First-principles data

- WMoP2I2 (space group Pmc21): r2SCAN+D3(BJ) formation energy per atom -0.03 eV atom⁻¹
- SrCaHf₂O₆ (space group No. 123): DFT (PBEsol) formation energy per atom -3.31 eV atom⁻¹
- TlAlSiO₄ (space group No. 173): SevenNet-l3i5 (machine-learned potential) formation energy per atom -2.51 eV atom⁻¹
- Tl₂BrI (space group No. 123): DFT (PBE) formation energy per atom -0.81 eV atom⁻¹
- Ge2Si (space group I4/mmm): rev-vdW-DF2 formation energy per atom 0.42 eV atom⁻¹
- TiPdNi₂Si₄ (space group No. 6): DFT (LDA) formation energy per atom -0.48 eV atom⁻¹
- Re₂SSe₃ (space group No. 156): DFT (r2SCAN) (remark: doubtful: it includes the strain energy of another functional's geometry) formation energy per atom -0.16 eV atom⁻¹
- cubic SbRb3 (space group Fm-3m): MACE-MPA-0 (machine-learned potential) formation energy per atom -0.34 eV atom⁻¹
- MnFePtPd (space group No. 99): MACE-MPA-0 (machine-learned potential) (remark: not the ground state) formation energy per atom -0.19 eV atom⁻¹
- SbAsP₂Cl₂ (space group No. 187): DFT (PBE) (remark: doubtful: it includes the strain energy of another functional's geometry) formation energy per atom 0.14 eV atom⁻¹
- Al₄C₂Ge (space group No. 160): PET-MAD-S 1.6 (machine-learned potential) formation energy per atom 0.08 eV atom⁻¹
- TaNbP₂ (space group No. 156): DFT (PBE) formation energy per atom -0.16 eV atom⁻¹